Calculated properties

| Crystal | Method | Remark | Adsorption energy referenced to ½ N2, at the deepest site [eV] | Change in adsorption energy from the pristine sheet to the deepest site, negative if more strongly bound [eV] |
|---|---|---|---|---|
| single N atom on free-standing 1L h-BN with a single B vacancy rimmed by 3 substitutional O atoms | RPBE-D3(0) on r2SCAN+rVV10 geometries | barely checked against measurements; bonds of the sheet break open; a lower state that displaces an atom of the sheet isn't counted | 4.26 | -0.36 |
| single N atom on freestanding graphene with a pore formed by removing one C₆ ring and replacing the 6 edge atoms with O | HSE06-D3(BJ) on r2SCAN+rVV10 geometries | barely checked against measurements; bonds of the sheet break open; new bonds form within the sheet | 1.87 | -2.59 |